First-principles data

amorphous 10:1:1 indium-gallium-zinc oxide, In atom (bonded to 5 O at 2.02 to 2.36 Å), quenched, defect-free, sample ID 7 by HSE06 on r2SCAN geometries (remark: such values missed their lab check, which had only other elements; a learned potential made the glass) => quadrupole coupling C_Q of ¹¹⁵In 326 MHz
amorphous 1:3:6 indium-gallium-zinc oxide, In atom (bonded to 4 O; 3.60 Å from the defect) at an O vacancy with one H 3.6 Å away (charge -1; as H on metal; the missing O was bonded to 4 Zn; the metals nearest to the vacant site are Zn at 1.6 Å, In at 1.6 Å, Zn at 1.9 Å, Zn at 3.3 Å and Zn at 3.5 Å) by HSE06 on r2SCAN geometries (remark: such values missed their lab check, which had only other elements; a learned potential made the glass; metals trap two of the electrons, and in HSE06 such forms are almost never as stable as charge +1; the sign means little, as η is near 1) => quadrupole coupling C_Q of ¹¹⁵In 266 MHz
amorphous In-Ga mixed oxide with a molar In-to-Ga ratio of 2:1, In atom (bonded to 5 O at 2.05 to 2.41 Å), quenched, defect-free, sample ID 3 by r²SCAN (remark: such values missed their lab check, which had only other elements; a learned potential made the glass) => quadrupole coupling C_Q of ¹¹⁵In -338 MHz, field-gradient asymmetry η 0.83
amorphous In-Ga-Zn oxide (In:Ga:Zn = 2:3:1), In atom (bonded to 5 O; 3.84 Å from the defect) at interstitial H (charge -1; as H on metal; nearest metals Ga at 1.5 Å, Ga at 2.4 Å, Ga at 2.8 Å, Ga at 3.1 Å and Ga at 3.3 Å) by HSE06 on r2SCAN geometries (remark: such values missed their lab check, which had only other elements; a learned potential made the glass; usually not the lowest form at this charge; includes a lasting rearrangement of the glass) => quadrupole coupling C_Q of ¹¹⁵In 248 MHz